Simulation summary

amorphous oxide with a metal composition of In:Ga:Zn = 3:1:1, O atom (bonded to 2 In and 1 Zn; 2.70 Å from the defect) at an O vacancy holding two H (charge 0; as two H on metals; the missing O was bonded to 3 In and 1 Zn; nearest metals In at 2.1 Å, In at 2.1 Å, Zn at 2.3 Å, In at 2.5 Å and Zn at 2.9 Å) by HSE06 on r²SCAN geometries (remark: such values missed their lab check; a learned potential made the glass) → ¹⁷O quadrupole coupling constant (C_Q) 5.86 MHz
gaseous SnMe3(tBu), name: (tert-butyl)trimethyltin by G0W0@ωB97X-D3(BJ)//ωB97X-D3(BJ) (remark: not checked against measurements) → binding energy of occupied level 2, counted from the highest, with levels of like energy grouped 10.0 eV, binding energy of occupied level 3, counted from the highest, with levels of like energy grouped 11.7 eV, binding energy of occupied level 4, counted from the highest, with levels of like energy grouped 13.0 eV, binding energy of occupied level 5, counted from the highest, with levels of like energy grouped 13.6 eV, binding energy of occupied level 6, counted from the highest, with levels of like energy grouped 13.8 eV, binding energy of occupied level 7, counted from the highest, with levels of like energy grouped 14.1 eV
monoclinic HfO2 (space group P21/c), Ba on Hf's site next to Nb on Hf's site, charge -1 by r2SCAN meta-GGA → Bader charge of one O atom 1.3 Å from the defect center -1.22 e, Bader charge of one O atom 1.5 Å from the defect center -1.17 e, Bader charge of one O atom 2.4 Å from the defect center -1.25 e, Bader charge of one O atom 2.7 Å from the defect center -1.35 e, Bader charge of one O atom 2.8 Å from the defect center -1.27 e, Bader charge of one O atom 3.0 Å from the defect center -1.33 e
zincblende ZnS(110) surface with one H2S adsorbed per surface Zn atom and 1/3 of the molecules dissociated to SH + H, band of the S-H stretch of hydrogen-bonded SH2 bonded to Zn (the lower in wavenumber of 2 such; one mode per cell) at the reacting site before the step S-H* + MoO2Cl2 → S-MoO2Cl* + HCl, simulation cell of 1.2 nm² by DFT (PBEsol) → mean length of the bonds involved in the stretch 1.411 Å
amorphous SiO2 at a free-OH density of 1.4 nm⁻², ligand transfer O* + COCl2 → O-COCl* + Cl*, which hands Cl to a top Si atom (originally bonded to 4 O), cell area 1.45 nm² by ωB97M-V//r²SCAN+rVV10 (remark: not checked against measurements; one patch of a glass that a learned potential made; the site is in a strained three-membered ring; the surface is metastable, as it has a lower form) → activation barrier relative to the adsorbed state 1.71 eV, TS energy relative to separated reactants 1.13 eV, barrier height for the reverse reaction 2.63 eV, effective barrier, defined as the largest rise from any state to a later state 1.71 eV
interstitial O in a-InGaZnO4 at a reduced density of 5.53 g/cm³ by HSE06 hybrid DFT (remark: a learned potential made the glass; not checked against measurements, and a related check on crystals missed) → standard deviation of ε(0/-2) − E_VBM across sites 0.29 eV
adsorbed H atom on the Al-terminated RuAl(100) surface precovered with 1.9 PF3/nm², A = 1.07 nm² by rev-vdW-DF2 (remark: this method missed its lab check on clean surfaces) → formation energy relative to H2(g) -0.31 eV, ΔΔE_ads vs. clean surface (positive = weaker binding) -0.12 eV
zircon-type HfSiO4, nearest-neighbor F_{O}–N_{O} pair, charge -1, spin 1/2, about Cs symmetry, nucleus: O with 1 Si at 1.66 Å and 2 Hf at 2.14 Å, 2.7 Å from the atom with the most spin by r²SCAN on HSE06 geometries (remark: this charge is never the stable one; in a test radical the isotropic part was over 25% off the all-electron value) → ¹⁷O hyperfine coupling (A_xx + A_yy + A_zz)/3 -85.3 MHz, anisotropic ¹⁷O hyperfine coupling constant b (A∥ = a + 2b) -11.1 MHz